DFT results

r2SCAN on HSE06 geometries predicts that Lu(Hf)–Sn(Hf) in baddeleyite-type hafnium dioxide (charge +1, spin 1, about C1 symmetry, nucleus: O with 3 Hf at 2.14 to 2.21 Å and 1 O at 2.26 Å, 4.52 Å from the atom with the most spin) has a ¹⁷O quadrupole coupling constant of -8.48 MHz and a Voronoi spin population of the atom of 0.534 electrons.